We ran HSE06 ΔSCF on r²SCAN+rVV10 geometries on a surface O atom (bonded to 3 Hf, and to C of the adsorbate; 3.0 Å below the adsorbate-free surface's top heavy atom) beside intact adsorbed hexafluoroacetylacetone (enol) on am-HfO2 with a surface F concentration of 6.7 at./nm² (adsorbed at an areal density of 0.84/nm²) (remark: its lab check passed, but had no case like this; one small patch, and a learned potential made the glass; the surface is metastable, as it has a lower form; a bond of the surface opens) and found that its binding energy E_b of the oxygen 1s level with respect to the vacuum level of the surface without adsorbates (calibrated to one measured line) is 537.44 eV and its XPS chemical shift of O 1s from the substrate component is 1.81 eV. When the Si-terminated C49-TiSi2(021) surface with one Si atom 5.4 Å below it replaced by Ta (a<c<b cell choice) is calculated with BEEF-vdW on rescaled rev-vdW-DF2 geometries (remark: the same calculation in rev-vdW-DF2 missed its lab check on pure metals; the real surface would probably be partly covered by its own adatoms), the substitution energy of Ta for Si relative to bulk Ta and bulk Si is 1.44 eV. We ran r²SCAN on HSE06 geometries on a defect pair of Y substituting for Al and an Al-site vacancy in aluminum nitride (AlN) (charge -1, spin 1, about Cs symmetry, nucleus: Al with 4 N at 1.86 to 1.90 Å, 1.86 Å from the atom with the most spin, mean of 2 alike) (remark: the sign means little, as η is near 1) and found that its quadrupole coupling constant C_Q(²⁷Al) is -3.25 MHz. We ran r²SCAN on an O atom (bonded to 1 In and 3 Zn; 2.92 Å from the defect) at an O vacancy (charge +2; the missing O was bonded to 1 In and 3 Zn; nearest metals Zn at 2.1 Å, Zn at 2.1 Å, In at 2.5 Å, Zn at 2.8 Å and In at 3.3 Å) in amorphous InZnO_x (In/Zn = 1/3) (remark: not checked against measurements; a learned potential made the glass; without the cell's charged background, about 0.2 eV higher per unit of positive charge; with the core hole its sign may differ) and found that its initial-state contribution to the O 1s binding energy shift from the average over O atoms in the defect-free film is 0.09 eV and its change in the atom's initial-state O 1s binding energy on introducing the defect is -0.14 eV. We ran LC-ωPBE-D3(BJ)/SMD//B3LYP-D4 on the aqueous oxidation of the Si-H bond of SiH2(SiH3)-H (a cluster model of silicon) by peracetic acid with HF (3 further explicit waters, etchant at 1 mol/L, its parts already together, one-step oxidation) (remark: this method missed its lab check) and found that its G(reactant complex) − G(separated reactants) at 25 °C is 26.4 kJ mol⁻¹, its ΔG_TS relative to separated reactants, Si-O formation, H-O formation, Si-H scission, O-O scission and H transfer, 25 °C is 156.2 kJ mol⁻¹ and its relative free energy of the product complex (PC) at 25 °C, with the sum of the isolated reactants set to zero is -397.1 kJ mol⁻¹. When an O atom (bonded to C and Al, and to Ga of the surface) of intact adsorbed AlMe2(OiPr) on GaN(10-10) (clean surface) (adsorbed at an areal density of 1.01/nm²) is calculated with r²SCAN ΔSCF on r²SCAN+rVV10 geometries (remark: its lab check passed, but had no case like this; at best metastable, as a reacted form is lower), the binding energy E_b of the oxygen 1s level with respect to the vacuum level of the surface without adsorbates (calibrated to one measured line) is 536.73 eV. We ran RPBE on r²SCAN+rVV10 geometries on a polar orthorhombic Hf0.5Zr0.5O2(111) thin film (space group Pca2_1) with rhodium (111) top and bottom electrodes shorted together (6 cation planes thick, ordered alloy, fcc Rh strained to fit the film, abrupt single-domain model, polarization counted from cubic fluorite, with 1 O removed for each outermost cation at its top interface, polarized away from the top interface) (remark: the same calculation in HSE06 missed its lab check) and found that its electron Schottky barrier height with polarization pointing away from the interface is 1.48 eV, its electron injection barrier at the electrode to which the polarization points is 1.89 eV, its hole SBH at the interface on the tail side of the polarization vector is 2.65 eV and its Φ_p (P pointing toward the interface) is 2.25 eV. When an In atom (neighbours O at 2.07, 2.10, 2.16, 2.17, 2.19 and 2.33 Å; nearest metal Ga at 3.11 Å) in amorphous In-Ga oxide (In:Ga = 1:5) (defect-free, quenched sample 4) is calculated with HSE06 ΔSCF on r²SCAN geometries (remark: not checked against measurements; a learned potential made the glass), the In 3d core-level shift (CLS) from the mean In binding energy in the pristine film is -0.29 eV. We ran rev-vdW-DF2 on an ordered monolayer of the alcohol C10H5F17O (R-OH → RO* + H*, R = 1H,1H,2H,2H-perfluorodecyl, H* on a surface anion) on bare tetragonal SrTiO3(001), TiO2-ended (molecular coverage 2.2 nm⁻², 2 per periodic cell) (remark: this kind of calculation missed its lab check; such changes were mostly too negative) and found that its coating-induced work function change Δφ from the vacuum level shift under flat-band conditions is 0.07 eV. We ran ωB97M-V//ωB97X-D3(BJ) on the product complex of the gas-phase ligand exchange MoO2F2 + Al(N(CH3)2)3 → MoO2(N(CH3)2)F + Al(N(CH3)2)2F (spin-zero state) (remark: not checked against measurements) and found that its enthalpy at 298 K with respect to the infinitely separated reactants is -265.8 kJ mol⁻¹. We ran HSE06-D3(BJ)//r²SCAN+rVV10 on a neutral Te atom on Si's site in clean Si(001)-2×1, with its top layer of P (2.36 nm² cell) (remark: r2SCAN+rVV10 missed its lab check; includes a rearrangement of the surface; its electronic state is in doubt) and found that its energy of the atom in the fourth layer between the dimer rows relative to the ninth layer is -0.45 eV. When the protonolysis channel of the gas-phase GaF3 + (CH3)2NNH2 reaction leading to Ga(CH3N(CH3)NH)F2 + HF is calculated with r²SCAN-D4//ωB97X-D3(BJ), the enthalpy change of the reaction at 298 K is 29.1 kJ mol⁻¹.